DFT results

Task: estimate the DFT (r2SCAN) result for AlIr₃Sc₂ (P6₃/mmc).
Answer: Sc 3d orbital occupancy per atom 1.8, scandium 3d band centre (filled states only, Fermi level at zero) -2.31 eV, Ir 5d orbital occupancy per atom 8.1, iridium 5d band centre (filled states only, Fermi level at zero) -2.95 eV, Al 3p orbital occupancy per atom 2.3 and aluminum 3p band centre (filled states only, Fermi level at zero) -3.96 eV

Task: estimate the DFT (r2SCAN) result for K₃Sb₄O₁₃B (P-1).
Answer: K 3p orbital occupancy per atom 6.0, DOS-weighted average of E − E_VBM over occupied K 3p states -11.41 eV, Sb 5s orbital occupancy per atom 0.7, DOS-weighted average of E − E_VBM over occupied Sb 5s states -8.17 eV, Sb 5p orbital occupancy per atom 1.1 and DOS-weighted average of E − E_VBM over occupied Sb 5p states -4.68 eV

Task: estimate the r²SCAN+rVV10 result for defect chalcopyrite cadmium gallium selenide (I-4).
Answer: Cd 4d orbital occupancy per atom 10, DOS-weighted average of E − E_VBM over occupied Cd 4d states -7.84 eV, Ga 4s orbital occupancy per atom 1.0, DOS-weighted average of E − E_VBM over occupied Ga 4s states -6.94 eV, Ga 4p orbital occupancy per atom 1.8 and Se 4p orbital occupancy per atom 4.6

Task: estimate the DFT (r2SCAN) result for InIr₂Mg₂Sc₅ (P4/mbm).
Answer: In 5p orbital occupancy per atom 2.8 and indium 5p band centre (filled states only, Fermi level at zero) -1.95 eV

Task: estimate the DFT (r2SCAN) result for ScNiIn (Pmma).
Answer: In 5p orbital occupancy per atom 2.5 and indium 5p band centre (filled states only, Fermi level at zero) -2.76 eV

Task: estimate the r²SCAN+rVV10 result for C10H9CdNO8 (P-1).
Answer: C 2p orbital occupancy per atom 2.4, DOS-weighted average of E − E_VBM over occupied C 2p states -5.40 eV, O 2p orbital occupancy per atom 4.7 and DOS-weighted average of E − E_VBM over occupied O 2p states -2.97 eV

Q: What does DFT (r2SCAN) give for barium gadolinium niobate (I4/m)?
A: The Ba 5p orbital occupancy per atom is 5.9, the DOS-weighted average of E − E_VBM over occupied Ba 5p states is -10.77 eV, the Gd 5d orbital occupancy per atom is 1.3, the DOS-weighted average of E − E_VBM over occupied Gd 5d states is -2.38 eV, the Gd 4f orbital occupancy per atom is 7.1 and the DOS-weighted average of E − E_VBM over occupied Gd 4f states is -1.80 eV.

Task: estimate the DFT (r2SCAN) result for ZnAu₂ (Immm).
Answer: Au 5d orbital occupancy per atom 9.8, gold 5d band centre (filled states only, Fermi level at zero) -4.78 eV, Zn 3d orbital occupancy per atom 10 and zinc 3d band centre (filled states only, Fermi level at zero) -7.85 eV